DFT results

A C atom (in C5HF6O2, which has no bond to the surface; bonded to O and 2 C; one of 2 alike) of reacted hexafluoroacetylacetone (enol) (split into C5HF6O2 (with no bond to the surface) and H (on O)) on hydroxylated α-Al2O3(0001), with 15.3 bridging OH per nm² (coverage 0.73 per nm²) was studied in r²SCAN ΔSCF on r²SCAN+rVV10 geometries (remark: not checked against measurements; other products may be lower; less sure, as electrons probably drifted into a level that the hole pulls down), where its change in carbon 1s binding energy from that of carbon bonded to O and 2 C in gaseous hexafluoroacetylacetone at heavy-atom distances of 1.23, 1.43 and 1.54 Å equals -2.82 eV and its final-state (screening) part of the C 1s shift (relative to C bonded to O and 2 C in gaseous Hhfac, 1.23, 1.43 and 1.54 Å from its heavy neighbours) equals -1.03 eV.